First-principles data

Q: What does LDA give for silver aluminum ditelluride in P-4m2, no. 115?
A: The bulk modulus B is 56 GPa.

Task: estimate the r2SCAN result for Nb5Ta in Cmmm, no. 65.
Answer: bulk modulus B 180 GPa

Task: estimate the MACE-MPA-0 (machine-learned potential) result for Al3Cu3IrNi2Hf3 in Imm2, no. 44.
Answer: bulk modulus B 159 GPa

Q: What does PBEsol give for In2AlNP2 in I-4m2?
A: The bulk modulus B is 90 GPa.

Task: estimate the PBEsol result for GaZn2SrGe in I4mm, no. 107.
Answer: bulk modulus B 63 GPa

Q: What does PBEsol give for YTiNO2 in I212121?
A: The bulk modulus B is 201 GPa.

Q: What does SevenNet-l3i5 (machine-learned potential) give for Al2GaAgIr2Ti3 in Amm2, no. 38?
A: The bulk modulus B is 128 GPa.

Q: What does PBEsol give for InRb2CsBr4 in P2/m, no. 10?
A: The bulk modulus B is 15 GPa.

Q: What does r2SCAN give for Ba4SSe3 in P4/mmm?
A: The bulk modulus B is 40 GPa.

Q: What does PET-OMAD-S (machine-learned potential) give for Al2NP in P3m1, no. 156?
A: The bulk modulus B is 116 GPa.

Q: What does PBEsol give for Zr3ScO in Pm-3m, no. 221?
A: The bulk modulus B is 125 GPa.

Task: estimate the MACE-MPA-0 (machine-learned potential) result for Ti6InGa in P-6m2.
Answer: bulk modulus B 119 GPa